Simulation summary

RPBE at r2SCAN's lattice gives a pair made of an arsenic-for-tellurium substitution and a phosphorus-for-tellurium substitution (AsTe–PTe) in zincblende CdTe (charge +2, C1 symmetry) (remark: the defect has a further local mode, which wasn't calculated) a P-As bond distance at the defect in the 64-site cell with one k-point of 2.351 Å.